Calculated properties

Q: What does r2SCAN with the gap of HSE06, with independent particles give for Ca3Lu2Ta2Mo3O20 (P2/c)?
A: The highest principal long-wave refractive index is 2.07 and the energy of the single oscillator that stands for its dispersion is 9.3 eV.

Task: estimate the r2SCAN with the gap of HSE06, with independent particles result for LuTaO4 (P2/c).
Answer: highest principal long-wave refractive index 2.08 and energy of the single oscillator that stands for its dispersion 9.9 eV

Q: What does r2SCAN with the gap of HSE06, with independent particles give for AlTaSiO6 (P42nm)?
A: The highest principal long-wave refractive index is 2.03 and the energy of the single oscillator that stands for its dispersion is 10.0 eV.

Q: What does r2SCAN with the gap of HSE06, with independent particles give for delta-Ga₂O₃?
A: The highest principal long-wave refractive index is 1.90 and the energy of the single oscillator that stands for its dispersion is 10.9 eV.

Task: estimate the r2SCAN+rVV10 with the gap of HSE06, with independent particles result for wurtzite CdSe (P6₃mc).
Answer: highest principal long-wave refractive index 2.47 and energy of the single oscillator that stands for its dispersion 4.6 eV

Task: estimate the r2SCAN with the gap of HSE06, with independent particles result for magnesium gallium tin oxide (MgGa₂SnO₆) (R3).
Answer: highest principal long-wave refractive index 1.90 and energy of the single oscillator that stands for its dispersion 10.5 eV

Q: What does r2SCAN with the gap of HSE06, with independent particles give for Al1 B1 S3 (Cmc2₁)?
A: The highest principal long-wave refractive index is 2.60 and the energy of the single oscillator that stands for its dispersion is 5.4 eV.

Task: estimate the r2SCAN with the gap of HSE06, with independent particles result for lutetium scandium aluminum oxide (LuScAl₂O₆) (P2₁/m).
Answer: highest principal long-wave refractive index 1.94 and energy of the single oscillator that stands for its dispersion 11.5 eV